With RPBE ΔSCF on r²SCAN+rVV10 geometries, we obtain for an N atom (bonded to 2 C and Ta; N-C 1.45 to 1.47 Å, N-Ta 2.06 Å) of intact adsorbed Ta(NMe2)5 on pristine Ir(111) (coverage 0.98 per nm²) (remark: not checked against measurements; partly dissociated, with a bond stretched by over 18%) a core-level N 1s binding-energy shift (relative to N bonded to 2 C and Ta in gaseous Ta(NMe2)5, 1.44, 1.45 and 2.03 Å from its heavy neighbours, after adding the adsorbate-free surface's work function) of 0.42 eV.

Calculations on an N atom (in C10H31N5Ta; bonded to H, 2 C and Ta) of reacted Ta(NMe2)5 (turned into C10H31N5Ta (with H from the slab, on O)) on α-cristobalite SiO2(101) with 4.9 single silanols per nm² (coverage 0.61 per nm²) with PBEsol ΔSCF on r²SCAN+rVV10 geometries (remark: not checked against measurements; other products may be lower) yield a core-level N 1s binding-energy shift (relative to N bonded to 2 C and Ta in gaseous Ta(NMe2)5, the mean over its unlike such atoms) of 2.11 eV.

With RPBE ΔSCF on r²SCAN+rVV10 geometries, we obtain for an N atom (bonded to 2 C and Si; one of 3 alike) of intact adsorbed SiH(NMe2)3 on pristine Cu(111) (coverage 1.14 per nm²) (remark: not checked against measurements; the hole is probably overscreened in this small cell) a core-level N 1s binding-energy shift (relative to N bonded to 2 C and Si in gaseous SiH(NMe2)3, after adding the adsorbate-free surface's work function) of -0.15 eV.

With PBEsol ΔSCF on r²SCAN geometries, we obtain for Al on Si's site next to a vacancy of O in Si2N2O (space group Cmc21) (charge +1, atom: N with 2 Si at 1.70 to 1.71 Å and 1 Al at 1.75 Å, 1.7 Å from the defect) (remark: such values missed their lab check) a core-level N 1s binding-energy shift (relative to the perfect crystal) of 0.15 eV.

Calculations on a Pt interstitial defect (Pt_i) in beta-trisilicon tetranitride (charge -2, atom: N with 3 Si at 1.71 to 1.77 Å, 3.0 Å from the defect) with PBEsol ΔSCF on r²SCAN geometries (remark: such values missed their lab check) yield a core-level N 1s binding-energy shift (relative to the same site in the perfect crystal) of -1.25 eV and a core-level N 1s binding-energy shift (relative to the mean over N's sites in the perfect crystal) of -1.15 eV.

With PBEsol ΔSCF on HSE06 geometries, we obtain for an N atom (bonded to 1 H at 1.01 Å and 2 Si at 1.71 Å; 5.5 Å into the amorphous Si3N4 from the interface at the Ga face (0001) of GaN) in a stack of Si3N4/GaN structure with polar interfaces (remark: atoms' shifts narrowly missed their lab check; one small model of the interface; includes this model's interface dipole) a core-level N 1s binding-energy shift (relative to the mean line inside the GaN) of -0.01 eV, an initial-state part of the N 1s shift (relative to the mean line inside the GaN) of -1.13 eV and a final-state (screening) part of the N 1s shift (relative to the mean line inside the GaN) of 1.12 eV.

Calculations on an O–N defect pair (O_i–N_C) in 4H-carborundum (4H polytype, charge +1, on the C site with 4 Si at 1.88 to 1.90 Å, atom: N with 4 Si at 1.82 to 2.03 Å and 1 O at 2.25 Å, part of the defect) with PBEsol ΔSCF on r²SCAN geometries (remark: such values missed their lab check) yield a core-level N 1s binding-energy shift (relative to N on C's site at charge +1) of -0.30 eV.

With RPBE ΔSCF on r²SCAN+rVV10 geometries, we obtain for an N atom (in H6NSi3; bonded to 3 Si) of reacted trisilylamine (split into H6NSi3 (on Mo and O) and 3 × H (on Mo)) on half-monolayer (2×1) phase of O in triply coordinated sites on Mo(110) (coverage 0.89 per nm²) (remark: not checked against measurements; other products may be lower) a core-level N 1s binding-energy shift (relative to N bonded to 3 Si in gaseous SiH3(NSi2H6), after adding the adsorbate-free surface's work function) of -1.25 eV.